Simulation summary

At the r2SCAN on r2SCAN+rVV10 geometries level, a B atom (in B2H6; bonded to 3 H, and to Si of the surface) of reacted B2H6 (rearranged) on bare (100)-oriented silicon surface with asymmetric dimers in a primitive (2×2) pattern (areal coverage of 0.85 per square nanometer) (remark: other products may be lower) shows a net Bader charge of the boron atom in the ground state of 0.98 e, a final-state partial charge on B from Bader analysis, including the charge of the core hole of -0.57 e and a Bader electrons gained by the adsorbate upon core-hole creation (overestimates the charge transfer) of 0.69.

At the optB86b-vdW level, a 5-layer stack of BN in Ab Ca Ab Ba Ac stacking (stacking notation starts at the bottom, capitals mark anions) (remark: not checked against measurements) shows a computed energy gap of 4.17 eV.